[RPBE on r2SCAN geometries] Ni2Al3 (space group No. 164), hafnium diffusing by the vacancy mechanism, Al sublattice, paired with V_Al, rich limits at the elemental references or the onset of spontaneous vacancy formation, other compounds not considered (remark: the same calculation in r2SCAN missed its lab check; an upper bound; diffusion in real samples may be far faster): diffusion activation energy at the equilibrium vacancy concentration under Ni-rich conditions = 2.28 eV, diffusion activation energy at the equilibrium vacancy concentration under Al-rich conditions = 3.27 eV